Calculated properties

Crystal & System & Method & Remark & Result \\
\hline
slab of Si(111) whose top-layer atoms are each capped with one H & etch step (*Si)SiI3 + HI(g) → *SiH + SiI4(g) (HI breaking the last Si-Si back bond), 1.15 nm² supercell & r2SCAN+rVV10 & - & zero-point contribution to the adsorption energy of the reactant 0.02 eV; vibrational zero-point energy of the separated products relative to that of the separated reactants 0.07 eV \\
bare m-HfO2(001) surface & etch step SOCl2(g) → Cl (on 2 Hf) + SOCl (on 2 Hf and 1 O), with the surface's Hf-O parted (SOCl2 breaking its S-Cl bond), surface unit cell of 1.06 nm² & r2SCAN+rVV10 & the surface is metastable, as it has a lower form & zero-point energy contribution to the adsorption energy prior to reaction 0.04 eV; zero-point vibrational energy correction to the reaction energy, separated reactants to product 0.07 eV \\
α-cristobalite SiO2(101) with 4.9 single silanols per nm² & reaction O-Ta(NMe2)4* + NH3 → O-Ta(NH2)(NMe2)3* + HNMe2 (co-reactant's ligand exchange; following O-H* + Ta(NMe2)5 → O-Ta(NMe2)4* + HNMe2; the grafted Ta is bonded to one O of the surface), 1.63 nm² cell & r2SCAN+rVV10 & - & ZPE contribution to the adsorption energy of the precursor state before reaction 0.12 eV; zero-point vibrational contribution to the energy of reaction, from isolated reactants to isolated products 0.13 eV \\